formula; system; functional; remark; shortest Si–Si bond length [Å]; maximum Si–Si bond length [Å]; d(Si–Cl_ads) [Å]; d(Si–W_ads) [Å]
clean Si(100)-p(2×2) surface with asymmetric dimers; "surface Si atom (bonded to 3 Si, and to Cl and W of the adsorbate; 0.6 Å below the adsorbate-free surface's top heavy atom; one of 2 alike) beside reacted WCl5 (split into Cl3W (on Si) and 2 × Cl (on Si)), adsorption density 0.85 nm⁻²"; r2SCAN+rVV10; other products may be lower; 2.31; 2.41; 2.22; 2.97